LiCrCl3 (Cc) by r²SCAN+U => formation energy from the elements -1.60 eV per atom
SnS₄ (P1, #1) by r²SCAN+rVV10 => formation energy from the elements -0.29 eV per atom
VPN3 (C2/c) by DFT-r2SCAN => formation energy from the elements -0.72 eV per atom
Li₂MnTl (Fm3̄m, #225) by DFT-r2SCAN => formation energy from the elements -0.09 eV per atom